## L12 PtAu3(111) surface
r²SCAN results
remark: on (111), nearest to Pt
DFT-r2SCAN reaction barrier for H2S dissociation from the adsorbed molecular precursor: 0.45 eV
r2SCAN TS energy for H2S dissociation relative to the gas-phase molecule and clean surface: -0.47 eV
dissociative chemisorption energy of H2S with fragments on neighbouring sites at the r²SCAN level: -0.84 eV

## MgNiTi3SnO10 (space group P-1)
HSE results
cell volume per atom: 10.8 Å³/atom